DFT results

Crystal & Case & Method & Remark & Ti 2p3/2 BE (vs. E$_{vac}$ of the adsorbate-free surface, one-point calibration to experiment) [eV] \\
\hline
chlorinated rutile TiO2(110), with 2.6 terminal Cl and 2.6 bridging Cl per nm² & surface Ti atom (bonded to 5 O, and to O of the adsorbate; 2.5 Å below the adsorbate-free surface's top heavy atom) beside intact adsorbed HCOOH, surface coverage 0.87 nm⁻² & r²SCAN ΔSCF on r²SCAN+rVV10 geometries & its lab check passed, but had no case like this; its calibration, in a metal, may not carry over; less sure, as electrons probably drifted into a level that the hole pulls down; less sure for a transition metal in a compound & 464.52 \\